DFT results

Task: estimate the r2SCAN+rVV10 result for H2O over fluorinated c-In2O3(111) (bixbyite, 3.4 F_br per nm²) (coverage 0.56 per nm², intact).
Answer: minimum O-In distance between adsorbate O and surface In 2.25 Å, d_min(H···F) for O-H···F hydrogen bonds donated by the adsorbate 1.57 Å and largest change in O-H bond length on adsorption 0.039 Å